Formula & Symmetry & Case & Functional & Remark & Result \\
\hline
WVTe4 & R3m & - & HSEsol & - & largest local spin magnetic moment μ$_{spin}$ 1.448 μB \\
trigonal GaB$_2$P$_3$ & P3m1, No. 156 & +1.6% biaxial strain in the (0001) plane & r2SCAN & without LO-TO splitting & ω$_{max}$(Γ) 764 cm-1 \\
tetragonal ordered Mg$_{0.5}$Cd$_{0.5}$SiP$_2$ & I$\bar{4}$, No. 82 & -1.2% biaxial strain in the (001) plane & PBEsol & - & strain-induced change in total energy 1.738 meV/atom; average in-plane stress (tensile positive) -1.132 GPa \\
BaIrPdO6 & P312 & - & r2SCAN+SOC & - & magnetic moment 0.30 Bohr magnetons per atom \\